First-principles data

C atoms randomly occupying interstitial sites in orthorhombic NiSi in Pnma (6.2 defects/100 lattice sites, MLIP-chosen starting site) was studied in r2SCAN on PBEsol geometries (remark: the interstitials may not be on their most stable site; many defects may have changed form on relaxing; a cell changed shape, which a film might not allow), where its per-interstitial energy change if relaxed from the site found by a DFT search instead equals -0.04 eV.
A Sr-on-Hf substitution adjacent to a S-on-O substitution (Sr(Hf)–S(O)) in monoclinic HfO2 in P21/c (charge -2, on the O site with 3 Hf at 2.04 to 2.14 Å, atom: S with 4 Hf at 2.39 to 3.17 Å, 7 O at 2.64 to 2.98 Å and 1 Sr at 2.77 Å, part of the defect) was studied in PBEsol ΔSCF on r2SCAN geometries (remark: such values missed their lab check, which had only other elements), where its S 2p BE shift referenced to the sulfur-on-oxygen defect with charge 0 equals -0.58 eV.
The recoil ejection of Si from the surface of initially bare β-Si3N4(10-10), then modified (2 N replaced by 3 O: 0.8 per nm²) (kick along the outward normal to the Si atom, which has 3 Si-N and 1 Si-O bonds to the surface and lies 2.20 Å below the highest atom, 1.32 nm² cell at 0 K, one trajectory after a recoil of 22.26 eV) was studied in r2SCAN molecular dynamics, where its magnetic moment from the spin density inside the Si's atomic spheres at a simulation time of 4.44 fs equals 0.00 Bohr magnetons, its magnetic moment from the spin density inside the Si's atomic spheres at a simulation time of 9.16 fs equals 0.16 Bohr magnetons, its magnetic moment from the spin density inside the Si's atomic spheres at a simulation time of 13.32 fs equals 0.29 Bohr magnetons, its magnetic moment from the spin density inside the Si's atomic spheres at a simulation time of 18.73 fs equals 0.03 Bohr magnetons, its magnetic moment from the spin density inside the Si's atomic spheres at a simulation time of 23.74 fs equals 0.00 Bohr magnetons and its magnetic moment from the spin density inside the Si's atomic spheres at a simulation time of 30.65 fs equals 0.00 Bohr magnetons.
Within optB88-vdW//rev-vdW-DF2, Cu(acac)2 adsorbed on Al-terminated θ-CuAl2(001) precovered with 5.5 CH3 per nm² (1.83 nm² cell, acac: acetylacetonate) (remark: the same calculation in rev-vdW-DF2 missed its lab check on clean surfaces; a bond is so stretched that an adsorbate may be little more than its pieces; the layer rearranges into a higher form than its reference, and a lower one may exist; an adsorbed state may be short-lived; the surface itself rearranges; it may split as it lands; the clean surface was searched harder than the layer) is found to have a change in adsorption energy relative to the clean surface (positive = weaker binding) of 1.24 eV.